Computed values

At the PBEsol ΔSCF on r²SCAN+rVV10 geometries level, a surface Ir atom (bonded to 9 Ir, and to Cl of the adsorbate; level with the adsorbate-free surface's top heavy atom; one of 4 alike) beside reacted WOCl4 (split into Cl3OW (on Ir) and Cl (on Ir)) on bare Ir(111) (coverage 0.98 per nm²) (remark: its lab check passed, but had no case like this; other products may be lower) shows an Ir 4f7/2 core-level binding energy (CLBE, Fermi-level reference, aligned to one measured peak) of 60.50 eV and an Ir 4f7/2 binding energy shift relative to the substrate peak of -0.31 eV.